Ge4Se3S (P-1), O on Se's site, an ordered alloy, on the 2i site with 3 Ge neighbours at a mean 2.56 Å
functional: HSE06
distance from the O atom to its nearest neighbour, Ge (charge 0): 1.98 Å
displacement of the O atom from the lattice site (charge 0): 0.60 Å
distance from the O atom to its nearest neighbour, Ge (charge -2): 1.88 Å
displacement of the O atom from the lattice site (charge -2): 0.84 Å